1. MnPb4 (Fmmm), +2% biaxial strain in the (001) plane: SOGGA (remark: not the ground state) magnetic moment 0.00 μB per atom
2. tetragonal CdNi6Ta (P4/mmm), (001) in-plane biaxial strain of -1%: SevenNet-l3i5 (machine-learned potential) energy relative to the unstrained cell 1.901 meV/atom, mean in-plane stress, positive in tension -2.470 GPa
3. SrZn7O8 (P3m1), on the lattice of CaZn7O8: vdW-DF-cx electron effective mass 0.19 electron masses
4. NaHSe (P21/m): BEEF-vdW volume 20.2 Å³ per atom
5. Pt3S2Te2Se2, 2D slab, ε_biax = +1% in plane: r²SCAN energy relative to the unstrained cell 2.430 meV/atom, mean in-plane stress, positive in tension 0.992 N/m
6. orthorhombic In6Rh4Sc3Zr3 (Amm2), at 4 GPa: r²SCAN volume 19.3 Å³ per atom
7. tetragonal CoPtFe3Mn3 (P4mm), (001) in-plane biaxial strain of +0.75%: GGA-PBEsol (remark: doubtful) magnetic moment 0.76 μB per atom
8. RbInP (C2/m): GGA-PBEsol (remark: doubtful) mean electronic relative permittivity 9.502, long-wavelength refractive index (mean over directions) 3.083